Computed values

[ωB97M-V/C-PCM//B3LYP-D4] hydrolysis of Si(OSiH3)(OH)2–OH (a cluster mimicking SiO2) at the Si–O bond promoted by H3PO4(aq), microsolvated by 3 extra waters, 1 mol/L etchant, associative route (remark: this method missed its lab check; the change with temperature is unreliable): log10 of the Eyring rate constant per bond (s⁻¹) at 80 °C and 1 M etchant = -2.1, log10 of the Eyring rate constant per bond (s⁻¹) at 160 °C and 1 M etchant = -1.4
[LC-ωPBE-D3(BJ)/SMD//B3LYP-D4] Ga–O bond cleavage in the Ga silicate cluster model [Ga(OH)3-OSi(OH)3]⁻ by OH⁻ in aqueous solution, explicit solvation by 3 extra waters, 1 molar etchant, hydrolytic mechanism (remark: this method missed its lab check; the change with temperature is unreliable; continuum solvation is poor at so high a charge; the metal has fewer neighbors than in many solids, so may react far more easily than its film; the metal may hold too few waters; ωB97M-V's barriers on metals are below measured ones; forms with a further bridge, which can be much lower, were left out): log10 of the Eyring rate constant per bond (s⁻¹) at 80 °C and 1 M etchant = 6.1
[PBE0-D3(BJ)/SMD//B3LYP-D4] In–N bond cleavage in In(OH)2(H2O)-NHIn(OH)2(H2O) (a cluster model of InN) by HF together with H3O⁺ in aqueous solution, 1 M pre-complexed etchant, +3 explicit H2O, new metal-ligand bond forms first (remark: this method missed its lab check; the change with temperature is unreliable; the metal has fewer neighbors than in many solids, so may react far more easily than its film; the metal may hold too few waters; ωB97M-V's barriers on metals are below measured ones; forms with a further bridge, which can be much lower, were left out): log10 of the pseudo-first-order Eyring rate constant per bond in s⁻¹ at 80 °C and 1 mol/L preassociated etchant = 2.8
[DLPNO-CCSD(T)/CBS//B3LYP-D4 plus ωB97M-V/SMD solvation] aqueous cleavage of the Si-Si bond of SiF3-SiH2PH2 (a cluster model of phosphorus-doped silicon) by OH⁻, microsolvated by 3 extra waters, 1 mol/L etchant, associative route (remark: this method missed its lab check; the change with temperature is unreliable): log10 of the Eyring rate constant per bond (s⁻¹) at 80 °C and 1 M etchant = 2.5
[PBE0-D3(BJ)/SMD//B3LYP-D4] Si–H bond-breaking reaction of the model silicon cluster SiH(SiH3)(OH)-H with HF2⁻ in water, microsolvated by 3 extra waters, 1 mol/L etchant, associative route (remark: this method missed its lab check; the change with temperature is unreliable): log10 of the Eyring rate constant per bond (s⁻¹) at 80 °C and 1 M etchant = 2.8
[ωB97M-V/C-PCM//B3LYP-D4] Ga-O bond breaking by H2SO4(aq) in Ga2O3 modeled as a Ga(OH)2(H2O)-OGa(OH)2(H2O) cluster, 1 M pre-complexed etchant, +3 explicit H2O, new metal-ligand bond forms first (remark: this method missed its lab check; the metal has fewer neighbors than in many solids, so may react far more easily than its film; the metal may hold too few waters; ωB97M-V's barriers on metals are below measured ones; forms with a further bridge, which can be much lower, were left out): log10 of the pseudo-first-order Eyring rate constant per bond in s⁻¹ at 25 °C and 1 mol/L preassociated etchant = 1.9
[ωB97M-V/SMD//B3LYP-D4] the aqueous cleavage of the Nb-O bond of NbO(OH)2-ONbO(OH)2 (a cluster model of Nb2O5) by HF2⁻, 3 further explicit waters, etchant at 1 mol/L, a path on which the metal first binds the new group (remark: this method missed its lab check; rough, as its top isn't a saddle; the metal has fewer neighbors than in many solids, so may react far more easily than its film; the metal may hold too few waters; ωB97M-V's barriers on metals are below measured ones; forms with a further bridge, which can be much lower, were left out): log10 of the Eyring rate constant per bond (s⁻¹) at 25 °C and 1 M etchant = 3.9
[PBE0-D3(BJ)/SMD//B3LYP-D4] Si-Ge bond breaking by HF(aq) in SiGe modeled as a SiH2(GeH3)-GeH3 cluster, 1 extra explicit H2O, 1 M etchant, associative mechanism (remark: this method missed its lab check; the change with temperature is unreliable; ωB97M-V's barriers for Ge and SiGe are far above those from measured etch rates): log10 of the Eyring rate constant per bond (s⁻¹) at 80 °C and 1 M etchant = -8.8
[ωB97M-V/C-PCM//B3LYP-D4] Si-C bond rupture in the SiF3-CH2NH2 model cluster by F⁻(aq), representing a pristine or plasma-processed low-k film, microsolvated by 3 extra waters, 1 mol/L etchant, associative route (remark: this method missed its lab check; the change with temperature is unreliable): log10 of the Eyring rate constant per bond (s⁻¹) at 80 °C and 1 M etchant = -3.1
[r²SCAN-D4/SMD//B3LYP-D4] aqueous-phase reaction of HF plus HCl with the low-k SiCOH model cluster Si(CH3)2(OH)–OSi(OH)3 that breaks the Si–O bond, explicit solvation by 3 extra waters, 1 molar etchant in preassociated form, associative channel (remark: this method missed its lab check; the change with temperature is unreliable): log10 of the pseudo-first-order Eyring rate constant per bond in s⁻¹ at 80 °C and 1 mol/L preassociated etchant = 3.7
[PBE0-D3(BJ)/SMD//B3LYP-D4] Sn–O bond cleavage in Sn(OH)3-OSn(OH)2CH3 (tin-oxo photoresist cluster model) by HF in aqueous solution, with 3 extra explicit water molecules and 1 M etchant, route where the new group first attaches to the metal (remark: this method missed its lab check; the metal has fewer neighbors than in many solids, so may react far more easily than its film; the metal may hold too few waters; ωB97M-V's barriers on metals are below measured ones; forms with a further bridge, which can be much lower, were left out): log10 of the Eyring rate constant per bond (s⁻¹) at 25 °C and 1 M etchant = 6.4
[PBE0-D3(BJ)/SMD//B3LYP-D4] Ga-Sb bond breaking by H3PO4(aq) in GaSb modeled as a GaCl2(H2O)-SbH2 cluster, with 3 extra explicit water molecules and 1 M etchant, route where the new group first attaches to the metal (remark: this method missed its lab check; the change with temperature is unreliable; the metal has fewer neighbors than in many solids, so may react far more easily than its film; the metal may hold too few waters; ωB97M-V's barriers on metals are below measured ones): log10 of the Eyring rate constant per bond (s⁻¹) at 80 °C and 1 M etchant = 0.5, log10 of the Eyring rate constant per bond (s⁻¹) at 160 °C and 1 M etchant = 2.5
[LC-ωPBE-D3(BJ)/SMD//B3LYP-D4] SiH2(GeH3)-GeH3 + HO2⁻ reaction in aqueous solution (Si–Ge bond oxidation, SiGe cluster model), multistep oxidation pathway, [etchant] = 1 M, without additional explicit water (remark: this method missed its lab check; the change with temperature is unreliable; another path, with a much lower barrier, may be taken instead; with so few waters the barrier may be far off; ωB97M-V's barriers for Ge and SiGe are far above those from measured etch rates): log10 of the Eyring rate constant per bond (s⁻¹) at 80 °C and 1 M etchant = 5.5
[PBE0-D3(BJ)/SMD//B3LYP-D4] Si-H bond of Si(SiH3)2(OH)-H, a model cluster for silicon, oxidized by aqueous H2O2 in the presence of NH3, stepwise oxidation mechanism, with 3 additional explicit waters, etchant as a preformed complex at 1 M (remark: this method missed its lab check; the change with temperature is unreliable): log10 of the pseudo-first-order Eyring rate constant per bond in s⁻¹ at 80 °C and 1 mol/L preassociated etchant = -0.7
[ωB97M-V/C-PCM//B3LYP-D4] reaction Si(SiH3)F2-SiH3 + H2O (Si-Si cleavage, aqueous, Si cluster model), associative mechanism, in pure water, 2 extra water molecules treated explicitly (remark: this method missed its lab check; the change with temperature is unreliable): decadic logarithm of the Eyring–Polanyi rate per bond in s⁻¹ at 80 °C in neat water = -4.0, decadic logarithm of the Eyring–Polanyi rate per bond in s⁻¹ at 160 °C in neat water = -2.5
[r²SCAN-D4/SMD//B3LYP-D4] the aqueous cleavage of the B-O bond of B(OH)2-OSi(OH)3 (a cluster model of borosilicate glass) by water, 4 further explicit waters, in pure water, associative path (remark: this method missed its lab check; the change with temperature is unreliable): decadic logarithm of the Eyring–Polanyi rate per bond in s⁻¹ at 80 °C in neat water = 4.9, decadic logarithm of the Eyring–Polanyi rate per bond in s⁻¹ at 160 °C in neat water = 4.4